1. tetragonal ordered In0.25Ga0.75(100) surface (I4/mmm, tetragonal), slab thickness = 8.1 Å: hybrid DFT (HSE06) calculated band gap 0.00 eV
2. tetragonal PbZnO2 (P4mm, tetragonal): DFT (r2SCAN) calculated band gap 0.75 eV
3. rhombohedral CuIrS2(11-20) surface (R-3m, rhombohedral), slab thickness = 7.1 Å: optB86b-vdW calculated band gap 0.27 eV
4. Mn2ZnGa (Fm-3m), (110) surface, 6.2 Å film: hybrid DFT (HSE06) calculated band gap 0.00 eV